crystal, symmetry, system, theory, remark, result
pristine Au(111), -, "band of the antisymmetric C-H stretch of CH3 bonded to N (4 modes per cell) at the reacting site after the step SiMe3(NMe2) → SiMe3* + NMe2*, 1.2 nm² cell", r2SCAN+rVV10, such values missed their lab check in r2SCAN+rVV10; the real surface's full reconstruction is left out; the product may have lower forms, ω_harm (intensity-weighted mean) 3004 1/cm; anharmonic wavenumber ν̃_anh (Morse approximation) 2857 1/cm; harmonic frequency with H replaced by D 2226 1/cm
wurtzite AlN, P63mc, "interstitial nitrogen paired with interstitial nitrogen, charge -2, Cs symmetry, local vibrational mode: the 2nd highest of 2, an asymmetric N-N-Al stretch", DFT-r2SCAN, -, ν_harm 1034 1/cm; ω_harm (¹⁴N → ¹⁵N at both defect N sites) 1017 1/cm; harmonic vibrational wavenumber after ¹⁴N → ¹⁵N isotopic substitution of one N atom 1.54 Å from the defect's N 1021 1/cm
ZrSiO4, I41/amd, "nitrogen substituting for oxygen paired with phosphorus substituting for silicon, charge 0, Cs symmetry, local vibrational mode: the 2nd highest of 2, in a phonon gap", RPBE at r2SCAN's lattice, "its lab check passed, but had no case like this; may lie within the host's longitudinal optical band", ν_harm 680 1/cm
HfO2, Pca21, "nitrogen substituting for oxygen paired with a hydrogen interstitial, charge +2, at a 3-fold site of O, C1 symmetry, local vibrational mode: the 4th highest of 4, mainly a stretch of O-N", DFT-r2SCAN, "its lab check passed, but had no case like this; may lie within the host's longitudinal optical band", ν_harm 820 1/cm; harmonic LVM frequency (defect nitrogen as ¹⁵N instead of ¹⁴N) 808 1/cm; ¹⁸O-labelled mode wavenumber in the harmonic approximation (label replacing one ¹⁶O at 1.50 Å from the N of the defect) 803 1/cm
zinc-blende InP, -, "beryllium substituting for indium paired with sulfur substituting for phosphorus, charge 0, C3v symmetry, local vibrational mode: the 2nd highest of 6", HSE06 at r2SCAN's lattice, may lie within the host's longitudinal optical band, vibrational wavenumber in the harmonic approximation using a cell with 64 sites and a single k point 363 1/cm
Ge(100)-2×1 saturated with one SH and one H per dimer (SH groups aligned on one side of the row), -, "band of the torsion of SH bonded to Ge (one mode per cell) at the reacting site after the step S-H* + Hf(NMe2)4 → S-Hf(NMe2)3* + HNMe2, 1.3 nm² cell", rev-vdW-DF2, the product may have lower forms, ν̃_harm 361 1/cm
"fluorinated rutile GeO2(110), with 5.6 terminal F and 5.6 bridging F per nm²", -, "band of the symmetric Ge-F stretch of F bonded to two Ge (6 modes per cell), 1.1 nm² cell", r2SCAN+rVV10, such values missed their lab check in r2SCAN+rVV10, ω_harm (intensity-weighted mean) 541 1/cm
α-cristobalite SiO2(101) surface with 4.9 NH2/nm², -, "band of the Si-N stretch of NH2 bonded to Si (mixed with the motion of the slab's own bonds; 7 modes per cell) at the reacting site before the step N-H* + HfCl4 → N-HfCl3* + HCl, 1.6 nm² cell", rev-vdW-DF2, such values missed their lab check in r2SCAN+rVV10; one of several forms of this termination, ω_harm (intensity-weighted mean) 873 1/cm
wurtzite GaN, P63mc, "boron substituting for gallium paired with manganese substituting for gallium, charge 0, C1 symmetry, local vibrational mode: the highest of 9", DFT-r2SCAN, may lie within the host's longitudinal optical band, ν_harm 777 1/cm; harmonic LVM frequency for ¹⁰B instead of ¹¹B at the defect B site 796 1/cm
"one-third dissociated H2S monolayer on zinc-blende ZnS(110) (one molecule per surface Zn, fragments SH and H)", -, "band of the S-H stretch of hydrogen-bonded SH2 bonded to Zn (the higher in wavenumber of 2 such; one mode per cell) at the reacting site before the step S-H* + HfCl4 → S-HfCl3* + HCl, 1.2 nm² cell", DFT-PBEsol, -, ν̃_harm 2077 1/cm
corundum (Al2O3), -, "carbon substituting for oxygen paired with magnesium substituting for aluminum, charge 0, C1 symmetry, local vibrational mode: the only one", RPBE at r2SCAN's lattice, "its lab check passed, but had no case like this", ν_harm 930 1/cm
H-covered (2×2)-In0.5Ga0.5P(001), -, "band of the bend of PH bonded to Ga, In and P (the lower in wavenumber of 2 such; one mode per cell) at the reacting site before the step Zn(CH3)2(g) + H* → ZnCH3* + CH4(g) (at a surface P atom; with one H on each dimer), 1.3 nm² cell", DFT-PBEsol, -, ν̃_harm 565 1/cm
pristine Mo(110), -, "band of the antisymmetric C-H stretch of CH3 bonded to C (mixed with the C-H stretch of CH bonded to two C and two Mo; one mode per cell) at the reacting site after the step Pt(MeCp)Me3 → Pt(MeCp)Me2* + Me*, 1.1 nm² cell", DFT-PBEsol, "such values missed their lab check in r2SCAN+rVV10; other bonds also changed, which the equation doesn't show; the product may have lower forms", ν̃_harm 3015 1/cm
β-Si3N4(0001) with 6.0 NH2/nm² and 6.0 NH/nm², -, "band of the bend of CH bonded to two C and Hf (mixed with the C-C stretch of CH bonded to two C and Hf; C-C stretch of CH3 bonded to C; the highest in wavenumber of 5 such; one mode per cell) at the reacting site after the step N-H* + Hf(MeCp)2Me(OMe) → N-Hf(MeCp)2(OMe)* + CH4, 1.5 nm² cell", r2SCAN+rVV10, such values missed their lab check in r2SCAN+rVV10; the product may have lower forms, ν̃_harm 1534 1/cm; harmonic frequency with H replaced by D 1490 1/cm
clean 2×1-reconstructed Si0.25Ge0.75(001) surface, -, "band of the rock of BH2 bonded to Si (one mode per cell) at the reacting site after the step BH3(g) → BH2* + H* (at the two atoms of one dimer (bare Si and bare Si)), 2.5 nm² cell", rev-vdW-DF2, the product may have lower forms, ν̃_harm 569 1/cm
Si(100)-(2×1) with the dangling bond of each dimer atom saturated by H, -, "band of the antisymmetric C-H stretch of CH3 bonded to C (the higher in wavenumber of 2 such; 4 modes per cell) at the reacting site after the step Si-H* + Ir(acac)3 → Si-Ir(acac)2* + Hacac, 1.2 nm² cell", rev-vdW-DF2, the product may have lower forms, ω_harm (intensity-weighted mean) 3047 1/cm
tetragonal SrTiO3, -, "strontium vacancy paired with a hydrogen interstitial, charge -1, Cs symmetry, local vibrational mode: the highest of 2, mainly a stretch of O-H", DFT-r2SCAN, the perfect host has unstable modes in r2SCAN, ν_harm 3717 1/cm; harmonic frequency with the defect's H replaced by D 2704 1/cm; ¹⁸O-labelled mode wavenumber in the harmonic approximation (label replacing one ¹⁶O at 0.97 Å from the H of the defect) 3705 1/cm
zinc-blende GaAs, F-43m, "S on As's site next to a vacancy of Ga, charge -2, C3v symmetry, local vibrational mode: the only one, 2-fold degenerate", RPBE at r2SCAN's lattice, may lie within the host's longitudinal optical band, vibrational wavenumber in the harmonic approximation using a cell with 64 sites and a single k point 295 1/cm
monoclinic ZrO2, P21/c, "carbon substituting for oxygen paired with hafnium substituting for zirconium, charge +4, at a 3-fold site of O, C1 symmetry, local vibrational mode: the 3rd highest of 3", RPBE at r2SCAN's lattice, "its lab check passed, but had no case like this; the structure may be metastable in r2SCAN; may lie within the host's longitudinal optical band", ν_harm 832 1/cm
amorphous InGaZnO4 slab bearing 6.9 OH per square nanometer of surface, -, "band of the O-H stretch of weakly hydrogen-bonded OH bonded to two Zn (one mode per cell) at the reacting site after the step O-H* + O-MoO2Cl* → (O)2MoO2* + HCl (earlier: MoO2Cl2 binds at O-H and loses Cl as HCl), 1.2 nm² cell", rev-vdW-DF2, "such values missed their lab check in r2SCAN+rVV10; one small patch, and a learned potential made the glass; the product may have lower forms", ν̃_harm 3628 1/cm
"W(110), with half a layer of O in threefold hollows (2×1)", -, "band of the antisymmetric C-H stretch of CH3 bonded to N (3 modes per cell) at the reacting site after the step SiMe3(NMe2) → SiMe3* + NMe2*, 1.1 nm² cell", r2SCAN+rVV10, such values missed their lab check in r2SCAN+rVV10; the product may have lower forms, ω_harm (intensity-weighted mean) 3076 1/cm; anharmonic wavenumber ν̃_anh (Morse approximation) 2936 1/cm; harmonic frequency with H replaced by D 2279 1/cm
4H-SiC, -, "carbon antisite on the silicon site paired with a silicon antisite on the carbon site, 4H polytype, charge +1, Cs symmetry, local vibrational mode: the highest of 5", DFT-r2SCAN, may lie within the host's longitudinal optical band, ν_harm 984 1/cm; vibrational wavenumber in the harmonic approximation using a cell with 96 sites and a single k point 959 1/cm; harmonic vibrational frequency with silicon-30 substituted for the defect's silicon-28 atom 981 1/cm
2H-WSe2, -, "oxygen substituting for selenium paired with phosphorus substituting for selenium, 2H polytype, at the measured lattice, charge -1, C3v symmetry, local vibrational mode: the 3rd highest of 5", DFT-HSE06, -, ν_harm 412 1/cm
diamond (C), -, "silicon at a substitutional site paired with interstitial carbon, charge +1, C1 but nearly Cs symmetry, local vibrational mode: the 2nd highest of 3", HSE06 at r2SCAN's lattice, -, ν_harm 1648 1/cm